DFT results

## GaAuTe₂ (P1)
r2SCAN+rVV10 results
calculated minimum direct energy gap: 0.94 eV
bandgap calculated with spin–orbit coupling (SOC): 0.36 eV

## C₁₀H₇O₅W (P-1)
HSE06 hybrid DFT results
calculated minimum direct energy gap: 2.83 eV
bandgap calculated with spin–orbit coupling (SOC): 2.78 eV
calculated smallest direct gap including spin–orbit coupling (SOC): 2.79 eV